Simulation summary

According to DD-r2SCAN, a Rh atom occupying a Hf lattice site (Rh_Hf) in m-HfO₂ (total magnetic moment 3 μB for q = +2 and 2 μB for q = +1) (remark: the same atoms are lower as another defect; the spin is unsure; a lower electronic state was found; the host also self-traps holes; such values missed their lab check) has a vertical optical transition energy for hole ionization at q = +2 of 2.05 eV.
At the ωB97M-V//r2SCAN+rVV10 level, AlMe2Cl adsorbed on bare Cu2O(111) (coverage 0.81 per nm², intact) (remark: not checked against measurements; counts from the monomer, though the vapour can be largely dimers; the surface is metastable, as it has a lower form; at best metastable, as a reacted form is lower in r2SCAN+rVV10) shows an adsorption energy, defined as E(adsorbate/surface) − E(surface) − E(free adsorbate) of -3.30 eV.